1. H4NiO2BrCl [Cm]: PBE magnetic moment 0.22 μB per atom
2. rhombohedral RuCo₃GeSi₃ [R3], biaxially strained by +1.5% in the (0001) plane: r2SCAN magnetic moment 0.17 μB per atom
3. L12 Ni3Pt [Pm-3m]: r2SCAN magnetic moment 0.68 μB per atom; vs experimental value: saturation moment per atom = 0.38 μB (Cu3Au type (L1_2), ordered, annealed, ordered; extrapolated to 0 K)
4. tetragonal SrCaRu₂O₆ [P4/mmm], external pressure of 12 GPa: HSE03 (remark: doubtful) magnetic moment 0.40 μB per atom
5. rhombohedral TiV₃O₆ [R3], biaxially strained by -0.5% in the (0001) plane: HSEsol magnetic moment 0.10 μB per atom
6. hexagonal FeNbAs₂Cl₂ [P6̄m2]: PBE magnetic moment 0.04 μB per atom
7. Fe3In2 [R-3m]: PBE magnetic moment 1.26 μB per atom
8. rhombohedral sodium chromite (NaCrO₂) [R3̄m]: PBEsol magnetic moment 0.75 μB per atom